Calculated properties

Formula & Space group & System & Functional & Remark & Formation energy per atom [eV atom⁻¹] & experiment \\
\hline
rhombohedral ordered Al$_{0.5}$Sc$_{0.25}$In$_{0.25}$N & #160 & - & PET-MAD-S 1.6+D3(BJ) (machine-learned potential) & - & -1.24 & - \\
In2CO & P3m1 & - & SevenNet-l3i5 (machine-learned potential) & - & -0.19 & - \\
V2Cr2BP2 & P-62m & - & PBE & - & -0.52 & - \\
TaTiSe4 & P-6m2 & - & r²SCAN+D3(BJ) & - & -1.05 & - \\
trigonal Se$_{4}$SnTi & #156 & ordering with P3m1 symmetry, 50% of pairs unlike & r2SCAN & doubtful: it includes the strain energy of another functional's geometry & -0.79 & - \\
rhombohedral Mg$_{2}$O$_{7}$Zn$_{5}$ & #160 & - & MACE-MPA-0+D3(BJ) (machine-learned potential) & - & -1.93 & - \\
SbInSe2Te & R3m & - & PBE+D3(BJ) & - & -0.29 & - \\
monoclinic Ge$_{6}$S$_{5}$Se & #10 & - & r2SCAN & - & -0.14 & - \\
Ru2NiAl & Fm-3m & - & PBEsol & - & -0.15 & - \\
Ba2SrSn3O9 & P4/mmm & - & PBE & - & -2.11 & - \\
tetragonal ordered ZnSe$_{0.8}$Te$_{0.2}$ & #119 & - & PBEsol & - & -0.60 & - \\
rhombohedral Ag$_{2}$I$_{3}$ & #167 & - & PBEsol & - & -0.30 & - \\
hexagonal PdS$_{2}$ & #194 & - & r²SCAN+rVV10 & doubtful: it includes the strain energy of another functional's geometry & -0.02 & PdS2 (Pbca): formation enthalpy -81.2 kJ/mol (298 K) \\
hexagonal HITi & #194 & - & SevenNet-0 (machine-learned potential) & - & -0.23 & - \\
tetragonal Hf$_{10}$MnSb$_{5}$ & #97 & - & PBE & - & -0.44 & - \\
HfSn3O8 & P2 & - & SCAN & doubtful: it includes the strain energy of another functional's geometry & -2.40 & - \\
Cd2SeTe & Pmc21 & - & PBEsol & - & -0.46 & - \\
monoclinic Al$_{4}$F$_{3}$N$_{3}$ & #5 & - & r²SCAN+D3(BJ) & doubtful: it includes the strain energy of another functional's geometry & -2.17 & - \\
tetragonal As$_{2}$GaIn$_{2}$P & #119 & - & PET-MAD-S 1.6+D3(BJ) (machine-learned potential) & - & -0.38 & - \\
monoclinic Al$_{5}$AuCo$_{4}$ & #8 & - & PBEsol & - & -0.36 & - \\
BaBiS2F & P4/nmm & - & LDA & doubtful: it includes the strain energy of another functional's geometry & -1.93 & - \\
GaScNAs & P3m1 & - & r2SCAN & doubtful: it includes the strain energy of another functional's geometry & -1.04 & - \\
orthorhombic Al$_{3}$B$_{5}$C & #38 & - & PET-MAD-S 1.6 (machine-learned potential) & - & 0.13 & - \\
trigonal MoS$_{3}$SeSn & #156 & - & TPSS & doubtful: it includes the strain energy of another functional's geometry & -0.35 & - \\